Calculations on the Sr vacancy (VSr) in SrSiO3 [Pm-3m, no. 221] with r2SCAN with HSE06 band edges yield an unpaired electron count at charge -1 of 1 and an unpaired electron count at charge -2 of 0.00.